Calculated properties

Cu5ScO4 in P21/c was studied in r2SCAN, where its average volume per atom equals 12 A^3/atom.
Cu2Ga2TaSe5 in P1 was studied in r²SCAN+rVV10, where its average volume per atom equals 21 A^3/atom.